Calculations on the reaction cyclo[CH(SiI3)CHCHCHCH]* → cyclo[CH(SiI2)CHCHCHCH]* + I* on Co/Si-terminated CoSi2(110) with rev-vdW-DF2 (remark: not checked against measurements) yield a reaction energy E_rxn, non-interacting separate adsorbates of -1.48 eV.
Calculations on bond cleavage in HCOOH* to yield CHOH* and O* on Mo(321) with an acetylacetonate adlayer of 1.8 ligands nm⁻² (1.67 nm² cell, acac: acetylacetonate) with r2SCAN+rVV10//rev-vdW-DF2 (remark: not checked against measurements; the layer has a lower arrangement that the search missed) yield a reaction energy E_rxn, non-interacting separate adsorbates of -1.18 eV.
Calculations on adsorbed SiH3Cl → adsorbed SiH2Cl + adsorbed H on Co/Si-terminated CoSi(100) bearing 2.6 acac ligands per nm² (1.56 nm² cell, acac: acetylacetonate) with optB88-vdW//rev-vdW-DF2 (remark: not checked against measurements) yield a reaction energy E_rxn, non-interacting separate adsorbates of -0.32 eV.
With RPBE//rev-vdW-DF2, we obtain for SiH3OC(CH3)(CHC(CH3)(O))* → SiH3* + acac* on Ru(10-11) (acac: acetylacetonate) (remark: not checked against measurements; a lower, chelated state may have been missed) a reaction energy E_rxn, non-interacting separate adsorbates of -2.27 eV.
Calculations on the reaction HfCpCl3* → HfCl3* + (Cp)* on Hf/N-terminated HfN(100) with r2SCAN+rVV10//rev-vdW-DF2 (remark: this method puts whole depositions too far uphill) yield a reaction energy E_rxn, non-interacting separate adsorbates of 0.33 eV.
Calculations on the reaction C2H5* + H* → C2H6(g) (recombinative desorption) at two neighbouring top atoms (N-C2H5 and N-H) on InN(000-1) surface with spectator H adatoms away from the reaction site (fractional H surface coverage 0.75, slab supercell with 1.30 nm² surface area per side) with RPBE//r2SCAN+rVV10 (remark: not checked against measurements) yield an overall reaction energy, products separated of 3.06 eV.
With HSE06-D3(BJ)//r2SCAN+rVV10, we obtain for the reaction N-H* + N-Ta(NH2)4* → (N)2Ta(NH2)3* + NH3 (condensation; following N-H* + TaCl5 → N-TaCl4* + HCl and then N-TaCl4* + NH3 → N-TaCl3(NH2)* + HCl and then N-TaCl3(NH2)* + NH3 → N-TaCl2(NH2)2* + HCl and then N-TaCl2(NH2)2* + NH3 → N-TaCl(NH2)3* + HCl and then N-TaCl(NH2)3* + NH3 → N-Ta(NH2)4* + HCl; the grafted Ta is bonded to one NH of the surface) on β-Si3N4(0001) functionalized with 6.0 NH2 and 6.0 NH per square nanometer (calculated in a cell of 1.50 square nanometers) (remark: not checked against measurements; may be largely strain) an energy of reaction including desorption of the gaseous product of 0.76 eV, a reaction energy to the adsorbed products, before desorption of 0.60 eV and a desorption energy of the gaseous byproduct of 0.17 eV.
Calculations on the reaction ZrF2* + H* → ZrF* + HF* on Al-terminated D023-ZrAl3(110) with r2SCAN+rVV10//rev-vdW-DF2 (remark: this method puts whole depositions too far uphill) yield a reaction energy E_rxn, non-interacting separate adsorbates of 2.20 eV.